DFT results

cesium dinitramide in Pca21
functional: r2SCAN
shear modulus G: 6.1 GPa
modulus of elasticity: 16.1 GPa
Poisson ratio: 0.31
mass per unit volume: 3.02 g/cc
inverse volume compressibility: 14.0 GPa
universal anisotropy index A^U: 0.88
observed: CsN3O4 (phase not stated): density = 3.05 g/cm³

Ba4SrIn5Sn in P-6m2
functional: r2SCAN
average Bader volume per Ba atom: 32.0 Å³
average Bader volume per Sr atom: 24.6 Å³
average Bader volume per In atom: 33.8 Å³
average Bader volume per Sn atom: 69.0 Å³